{"compound": "tetragonal BeHgS₂", "space_group": "I-42d", "system": "holes in the valence band", "method": "HSE06 + spin-orbit coupling", "thermopower at 900 K for a doping level of 1e+18 cm⁻³ [μV/K]": 755, "thermopower at 900 K for a doping level of 1e+19 cm⁻³ [μV/K]": 557, "thermopower at 900 K for a doping level of 1e+20 cm⁻³ [μV/K]": 362, "thermopower at 900 K for a doping level of 1e+21 cm⁻³ [μV/K]": 180}
{"compound": "monoclinic C₁₄H₁₆N₁₄Zn", "space_group": "C2/m", "system": "CB electrons", "method": "r²SCAN + spin-orbit coupling", "thermopower at room temperature for a doping level of 1e+18 cm⁻³ [μV/K]": -596, "thermopower at room temperature for a doping level of 1e+19 cm⁻³ [μV/K]": -398, "thermopower at room temperature for a doping level of 1e+20 cm⁻³ [μV/K]": -207, "thermopower at room temperature for a doping level of 1e+21 cm⁻³ [μV/K]": -51}
{"compound": "tetragonal BPSe₄", "space_group": "I-4", "method": "r2SCAN", "remark": "signs depend on the cell's orientation", "ionic contribution to the clamped EO tensor element r41 [pm/V]": -0.62, "ionic contribution to the clamped EO tensor element r63 [pm/V]": -0.45, "ionic contribution to the clamped EO tensor element r13 [pm/V]": -0.81, "ionic contribution to the clamped EO tensor element r51 [pm/V]": -0.08}
{"compound": "monoclinic AlAgCl₅", "space_group": "C2/c", "system": "temp. 300 K", "method": "r²SCAN+rVV10", "frequency ω at which the normalized cumulative κL of 100 nm grains reaches 50% [1/cm]": 36, "frequency ω at which the normalized cumulative κL of 100 nm grains reaches 90% [1/cm]": 217}